According to BEEF-vdW (Quantum ESPRESSO), O₂ on adsorbate-free V(110) has an O₂ dissociation activation energy Ea of 0.00 eV, a reaction energy for dissociative O₂ adsorption of -10.11 eV and a surface work function (WF) before interaction with the incident O₂ of 4.91 eV.
According to r2SCAN (VASP), O₂ on O(3/4 ML)/Rh(1 ML)/Ru(0001) has an O₂ dissociation activation energy Ea of 1.33 eV, a reaction energy for dissociative O₂ adsorption of -0.73 eV and a surface work function (WF) before interaction with the incident O₂ of 6.37 eV.
At the r2SCAN (our DFT code, free layers: 2, k points: 12, layers: 4) level, O₂/Ru(0001) (strain ε = +2%, θO = 1/4 ML) shows an O₂ dissociation activation energy Ea of 0.00 eV, a reaction energy for dissociative O₂ adsorption of -4.60 eV and a surface work function (WF) before interaction with the incident O₂ of 5.14 eV.
At the the mean of r2SCAN and BEEF-vdW level, the O₂/Ti(0001) system at 3/4 ML O precoverage shows an O₂ dissociation activation energy Ea of 0.00 eV, a reaction energy for dissociative O₂ adsorption of -9.38 eV and a surface work function (WF) before interaction with the incident O₂ of 4.86 eV.
According to r2SCAN (our DFT code, cutoff ev: 700), O2 on Rh(111), with oxygen at 3/8 ML, beside the pair has an O₂ dissociation activation energy Ea of 0.21 eV, a reaction energy for dissociative O₂ adsorption of -2.32 eV and a surface work function (WF) before interaction with the incident O₂ of 6.04 eV.
At the the mean of r2SCAN and BEEF-vdW level, O₂ on adsorbate-free Pd(111) shows an O₂ dissociation activation energy Ea of 0.00 eV, a reaction energy for dissociative O₂ adsorption of -2.33 eV and a surface work function (WF) before interaction with the incident O₂ of 5.37 eV.
According to BEEF-vdW (VASP), O₂ on O(1/4 ML)/Mo(1 ML)/W(110) has an O₂ dissociation activation energy Ea of 0.00 eV, a reaction energy for dissociative O₂ adsorption of -7.02 eV and a surface work function (WF) before interaction with the incident O₂ of 4.99 eV.
According to r2SCAN (VASP), O₂ on adsorbate-free Pt(111) has an O₂ dissociation activation energy Ea of 0.00 eV, a reaction energy for dissociative O₂ adsorption of -2.33 eV and a surface work function (WF) before interaction with the incident O₂ of 5.79 eV.